First-principles data

At the RPBE level, scandium trialuminide (Pm-3m) (L1_2 structure, equibiaxial tension in the (111) plane with equal in-plane strains, free along the normal) (remark: not checked against measurements; in r2SCAN an instability sets in before the peak) shows an ideal biaxial strength (first peak of the true stress) of 12.4 GPa and an engineering biaxial strain at the peak stress of 22 %. At the GGA-PBEsol level, ruthenium (Fm-3m) (stretched equally in all directions within (111), thickness unconstrained) (remark: not checked against measurements; in r2SCAN an instability sets in before the peak) shows an ideal biaxial strength (first peak of the true stress) of 45.9 GPa and an engineering biaxial strain at the peak stress of 14 %. At the GGA-PBEsol level, NbAl3 (I4/mmm) (D022 structure, in biaxial tension in (110), equal strains in the plane, free along its normal) (remark: not checked against measurements; in r2SCAN an instability sets in before the peak) shows an ideal biaxial strength (first peak of the true stress) of 24.5 GPa and an engineering biaxial strain at the peak stress of 18 %. At the GGA-PBEsol level, gallium antimonide (F-43m) (stretched equally in all directions within (110), thickness unconstrained) (remark: not checked against measurements) shows an ideal biaxial strength (first peak of the true stress) of 8.40 GPa and an engineering biaxial strain at the peak stress of 14 %.